monoclinic HfO$_{2}$, C–Lu defect pair (C$_{O}$–Lu$_{Hf}$), charge 0, at a 3-fold site of O, C1 symmetry, atom: the defect's C, with 1 O and 2 Hf as neighbours by r2SCAN -> on-site force constant (stiffest axis, with all other atoms held) 28.2 eV/Å², on-site force constant (middle axis, with all other atoms held) 13.6 eV/Å², on-site force constant (softest axis, with all other atoms held) 6.06 eV/Å²